Computed values

Task: estimate the r2SCAN+rVV10 result for Cs$_2$MnSnTe$_4$ (space group #70).
Answer: energy above the ground-state hull 4 meV atom⁻¹, energy of cohesion 3.14 eV per atom, ρ 4.81 g cm⁻³ and formation enthalpy with spin-orbit coupling -0.821 eV per atom

Task: estimate the r2SCAN+rVV10 result for monoclinic PrCe₂Tl₃S₆ (space group C2/m, No. 12).
Answer: m$_e$* along a 5.8 m₀, effective electron mass along c* 7.9 m₀ and electron m* (∥ b) 8.9 m₀

Task: estimate the r²SCAN result for Na2CeCuF8 (space group P-1).
Answer: first-neighbor distance r(Cu–F) 1.87 Å, first-neighbor distance r(Ce–F) 2.15 Å and first-neighbor distance r(Na–F) 2.27 Å

Task: estimate the r²SCAN result for MnPdZn$_2$ (space group #139).
Answer: electronic density of states at the Fermi level N(E$_F$) 0.32 per eV per atom

Q: What does r²SCAN give for Sc$_3$AsO$_7$ (space group #20)?
A: The atomic volume is 11 Å^3/atom.

Q: What does r2SCAN+rVV10 give for CsTmS2 (space group P63/mmc)?
A: The conduction-band effective mass parallel to the ab plane is 0.45 m₀ and the m$_e$* along c is 0.53 m₀.

Task: estimate the r²SCAN result for Hg2PaF6 (space group P-31m).
Answer: mean atoms-in-molecules (AIM) basin volume for Hg 27.8 Å³, mean atoms-in-molecules (AIM) basin volume for Pa 15.5 Å³ and mean atoms-in-molecules (AIM) basin volume for F 14.9 Å³

Task: estimate the r²SCAN result for Y$_5$Rh$_4$Zn (space group #123).
Answer: dip position in the reflection spectrum 470 nm and reflectance at the dip 35 %

Task: estimate the r²SCAN result for Na6(SO4)2ClF (space group Fm-3m).
Answer: ratio of bulk modulus to shear modulus 1.56, speed of longitudinal sound waves 5.86 km/s, transverse speed of sound 3.44 km/s, average acoustic velocity 3.81 km/s, Debye characteristic temperature 471 K and amorphous limit of the lattice thermal conductivity 1.2 W/m·K

Task: estimate the r²SCAN result for Y$_5$RuSi$_2$ (space group #55).
Answer: Y 4d electron count per atom (filled states) 2.0, yttrium 4d band centre (filled states only, Fermi level at zero) -1.94 eV, Ru 4d electron count per atom (filled states) 7.6, ruthenium 4d band centre (filled states only, Fermi level at zero) -2.14 eV, Si 3p electron count per atom (filled states) 3.3 and silicon 3p band centre (filled states only, Fermi level at zero) -2.05 eV

Task: estimate the r²SCAN result for MnFeP2 (space group Pmn21).
Answer: elastic constant C$_{11}$ 158 GPa, elastic constant C$_{12}$ 20.0 GPa, elastic constant C$_{13}$ 51.4 GPa, elastic constant C$_{22}$ 257 GPa, elastic constant C$_{23}$ 42.7 GPa and elastic constant C$_{33}$ 262 GPa

Task: estimate the r²SCAN result for ScMnPd$_2$ (space group #123).
Answer: Sc 3d electron count per atom (filled states) 1.8, scandium 3d band centre (filled states only, Fermi level at zero) -2.95 eV, Mn 3d electron count per atom (filled states) 5.5, manganese 3d band centre (filled states only, Fermi level at zero) -3.30 eV, Pd 4d electron count per atom (filled states) 9.3 and palladium 4d band centre (filled states only, Fermi level at zero) -3.76 eV

Q: What does r²SCAN give for DyAl$_3$ (space group #194)?
A: The atomic volume is 19 Å^3/atom.

Q: What does r²SCAN give for NbCoAs$_2$ (space group #62)?
A: The formation enthalpy is -0.5 eV per atom.

Q: What does r²SCAN give for BaCu$_2$Si$_3$ (space group #63)?
A: The Ba 5p electron count per atom (filled states) is 6.0, the barium 5p band centre (filled states only, Fermi level at zero) is -12.86 eV, the Cu 3d electron count per atom (filled states) is 9.7, the copper 3d band centre (filled states only, Fermi level at zero) is -3.22 eV, the Si 3p electron count per atom (filled states) is 3.2 and the silicon 3p band centre (filled states only, Fermi level at zero) is -2.85 eV.

Q: What does r²SCAN give for HgZn(SeCN)$_4$ (space group #82)?
A: The r²SCAN bandgap excluding SOC is 2.63 eV.

Q: What does r2SCAN+rVV10 give for Br$_{6}$GdTl$_{3}$ (space group P2$_{1}$/c, no. 14)?
A: The E$_{VBM}$ − E$_{VBM}$(opposite spin) is 0.07 eV and the CBM offset between the two spin channels is 0.53 eV.

Q: What does r2SCAN+rVV10 give for Ba$_4$GeAs$_4$ (space group #137)?
A: The G is 20.9 GPa, the Young's modulus is 53.3 GPa, the Poisson's ratio ν is 0.28, the ρ is 5.09 g cm⁻³, the bulk modulus of elasticity is 40.0 GPa and the A$_U$ is 0.66.
When Ba4GeAs4 (P-43n) is measured, the density is 5.04 g/cm³ (single crystal, measured density).

Task: estimate the r2SCAN+rVV10 result for Cs$_3$Na$_2$TiP$_3$ (space group #64).
Answer: average QTAIM charge of Cs 0.69 e, average QTAIM charge of Na 0.80 e, average QTAIM charge of Ti 1.56 e and average QTAIM charge of P -1.74 e

Task: estimate the r2SCAN+rVV10 result for monoclinic NbTe2 (space group C2/m).
Answer: elastic constant C$_{44}$ 31.4 GPa, elastic constant C$_{55}$ 21.6 GPa, elastic constant C$_{66}$ 33.8 GPa, elastic constant C$_{15}$ 2.1 GPa, elastic constant C$_{25}$ 6.4 GPa and elastic constant C$_{35}$ 23.2 GPa

Q: What does HSE give for PtCrSbO6 (space group P42nm)?
A: The calculated E$_g$ is 2.9 eV.

Task: estimate the r²SCAN result for TaRu$_2$Pt (space group #123).
Answer: ε$_2$ at 0.5 eV excluding the intraband (Drude) term 60, ε$_2$ at 0.75 eV excluding the intraband (Drude) term 44, ε$_2$ at 1 eV excluding the intraband (Drude) term 29, ε$_2$ at 1.25 eV excluding the intraband (Drude) term 27, ε$_2$ at 1.5 eV excluding the intraband (Drude) term 25 and ε$_2$ at 2 eV excluding the intraband (Drude) term 35

Q: What does r2SCAN+U give for La$_2$CuIrO$_6$ (space group #11)?
A: The atomic volume is 13 Å^3/atom.

Q: What does r2SCAN+SOC give for C2H4ONF (space group P-1)?
A: The r2SCAN+SOC band gap is 5.15 eV.